With rev-vdW-DF2, we obtain for HCOOH* → HCOO* + H*, Ru(10-15), 2.4 Me-amd nm⁻² precoverage (1.69 nm² cell, Me-amd: N,N'-dimethylacetamidinate) (remark: this method missed its lab check on clean surfaces' barriers; the clean surface's cell may differ in width) a ΔEa,app (covered − clean), with gas-phase reference states of 0.29 eV.